Simulation summary

[HSE06] adsorbed Au atom on suspended monolayer GeS with the puckered, black-phosphorus-like structure (remark: such sites, shapes and spins missed their lab check): height of the Au atom above the sheet's outer atomic plane (charge 0) = 1.22 Å, Bader charge of the Au atom (charge 0) = -0.22 e, net spin moment (charge -1) = 0.0 μB, distance from the Au atom to its nearest neighbour, Ge (charge -1) = 2.53 Å, height of the Au atom above the sheet's outer atomic plane (charge -1) = 1.35 Å, Bader charge of the Au atom (charge -1) = -0.43 e